A neutral vanadium-on-cobalt antisite (4-fold site) in Co4NiVS8 (space group R3m, no. 160) (28-atom host supercell, chemical potentials taken from the elemental phases) was studied in PET-OMat-S (machine-learned potential), where its formation energy equals -0.50 eV. Within PET-OMAD-S (machine-learned potential), a neutral tin vacancy defect (site 1 of 2) in MgIn12Sn3 (space group P4/mmm, no. 123) (32-atom host supercell, chemical potentials taken from the elemental phases) (remark: doubtful: it relaxed to a cell whose proportions differ from the given one's by over 8%) is found to have a formation energy of 0.38 eV. Within PET-MAD-S 1.6 (machine-learned potential), a neutral palladium vacancy defect (4-fold site) in SrPd2GaSn (space group P4/nmm, no. 129) (30-atom host supercell, chemical potentials taken from the elemental phases) is found to have a formation energy of 1.11 eV. Within PBEsol, a neutral Ru vacancy in Ba3Ru2ZnO9 (space group P-3m1) (30-atom cell, from the pure elements) is found to have a formation energy of 6.14 eV. Within PBEsol, a neutral barium vacancy defect (site 1 of 3) in LiBa5Nb4O15 (space group R-3m, no. 166) (25-atom host supercell, chemical potentials taken from the elemental phases) is found to have a formation energy of 6.57 eV. Within PET-OMat-S (machine-learned potential), a neutral germanium vacancy defect (site 5 of 7) in ordered Ge3.5Si1.5C2 (space group Cm, no. 8) (42-atom host supercell, chemical potentials taken from the elemental phases) is found to have a formation energy of -1.28 eV. A neutral antimony vacancy defect in La2Pt2SbP (space group P3m1, no. 156) (24-atom host supercell, chemical potentials taken from the elemental phases) was studied in r2SCAN, where its formation energy equals 2.30 eV. Within PET-OMat-S (machine-learned potential), a neutral rhodium vacancy defect in La4Rh3 (space group I-43d, no. 220) (Rh-rich environment, 28 atoms per supercell) is found to have a formation energy of 1.29 eV. Within mBEEF, a neutral Cu interstitial in MgZnCo4S8 (space group F-43m) (28-atom cell, from the pure elements) (remark: doubtful: it includes the strain energy of another functional's geometry) is found to have a formation energy of 1.98 eV. Within PBEsol, a neutral selenium vacancy defect (site 4 of 5) in SnGe7Se7Te (space group Pmm2, no. 25) (32-atom host supercell, chemical potentials taken from the elemental phases) is found to have a formation energy of 1.83 eV. Within r2SCAN+D3(BJ), a neutral magnesium vacancy defect (site 3 of 3) in Mg2ZnO3 (space group Cmmm, no. 65) (48-atom host supercell, chemical potentials taken from the elemental phases) is found to have a formation energy of 8.09 eV. Within HSE06, a neutral silver-on-tellurium antisite in Sc6AgTe2 (space group P-62m, no. 189) (27-atom host supercell, chemical potentials taken from the elemental phases) (remark: doubtful: it includes the strain energy of another functional's geometry) is found to have a formation energy of 2.84 eV. Within r2SCAN, a neutral yttrium vacancy defect in YGeBi (space group Cmcm, no. 63) (30-atom host supercell, chemical potentials taken from the elemental phases) (remark: doubtful) is found to have a formation energy of 3.41 eV. A neutral fluorine vacancy defect (site 3 of 3) in ZnInF5 (space group C2/c, no. 15) (28-atom host supercell, chemical potentials taken from the elemental phases) was studied in HSE06 (remark: doubtful: it includes the strain energy of another functional's geometry), where its formation energy equals 4.67 eV. Within HSE06, a neutral molybdenum-on-vanadium antisite in Nb2VMo (space group Fm-3m, no. 225) (32-atom host supercell, chemical potentials taken from the elemental phases) (remark: doubtful: it includes the strain energy of another functional's geometry) is found to have a formation energy of -0.52 eV. A neutral Si-on-Sn antisite in SnGe5Si2 (space group Pm) (32-atom cell, from the pure elements) was studied in PBEsol, where its formation energy equals -0.32 eV. Within PET-OMat-S (machine-learned potential), a neutral gallium vacancy defect in GaAl3P3Sb (space group P3m1, no. 156) (32-atom host supercell, chemical potentials taken from the elemental phases) is found to have a formation energy of 3.41 eV. Within r2SCAN+SOC, a neutral Ag-on-Pt antisite in Sc3Pt2Ag3 (space group P31m) (24-atom cell, from the pure elements) (remark: doubtful: it includes the strain energy of another functional's geometry) is found to have a formation energy of 1.97 eV. Within r2SCAN, a neutral Cl vacancy in vacancy-ordered double perovskite K2TiCl6 (space group Fm-3m) (36-atom cell, from the pure elements) is found to have a formation energy of 2.23 eV. Within PBEsol, a neutral yttrium vacancy defect in YInAl2N4 (space group I-4, no. 82) (40-atom host supercell, chemical potentials taken from the elemental phases) is found to have a formation energy of 8.76 eV. Within SCAN+rVV10, a neutral indium vacancy defect in YInGeS4 (space group P2_1, no. 4) (28-atom host supercell, chemical potentials taken from the elemental phases) (remark: doubtful: it includes the strain energy of another functional's geometry) is found to have a formation energy of 1.28 eV. A neutral selenium self-interstitial in TaSn2S4Se2 (space group C2/m, no. 12) (27-atom host supercell, chemical potentials taken from the elemental phases) was studied in r2SCAN+D3(BJ), where its formation energy equals 1.47 eV. A neutral Al vacancy in MnCoPtAl (space group F-43m) (32-atom cell, from the pure elements) was studied in r2SCAN, where its formation energy equals 4.25 eV. Within r2SCAN, a neutral sulfur vacancy defect (site 2 of 6) in MgCd4HgS6 (space group Cm, no. 8) (36-atom host supercell, chemical potentials taken from the elemental phases) is found to have a formation energy of 3.21 eV. A neutral Ti interstitial in Ti5Pd (space group P4/mmm) (24-atom cell, Ti-rich) was studied in PBEsol, where its formation energy equals 2.92 eV. Within r2SCAN, a neutral N vacancy (site 1 of 3) in Ti8N4O (space group P-4m2) (26-atom cell, from the pure elements) is found to have a formation energy of 3.82 eV. A neutral La vacancy in La3ZrSb5 (space group P63/mcm) (36-atom cell, from the pure elements) was studied in HSE06 (remark: doubtful: it includes the strain energy of another functional's geometry), where its formation energy equals 4.68 eV. Within r2SCAN+rVV10, a neutral zinc vacancy defect (site 2 of 5) in CdZn5O6 (space group Cm, no. 8) (24-atom host supercell, chemical potentials taken from the elemental phases) is found to have a formation energy of 5.94 eV. Within MS-B86bl, a neutral Li vacancy (site 2 of 3) in Li3VOF5 (space group P1) (30-atom cell, from the pure elements) (remark: doubtful: it includes the strain energy of another functional's geometry) is found to have a formation energy of 3.73 eV. Within MACE-MPA-0 (machine-learned potential), the neutral boron interstitial in CrSn4Se8 (space group R-3m, no. 166) (26-atom host supercell, chemical potentials taken from the elemental phases) is found to have a formation energy of 0.78 eV. Within PET-OMAD-S (machine-learned potential), a neutral Pd-on-Mg antisite in MgZrPdCu (space group F-43m) (32-atom cell, from the pure elements) is found to have a formation energy of 0.09 eV. A neutral rhodium-on-ruthenium antisite in TaRu2Rh (space group P4/mmm, no. 123) (32-atom host supercell, chemical potentials taken from the elemental phases) was studied in MACE-MPA-0 (machine-learned potential), where its formation energy equals -0.59 eV.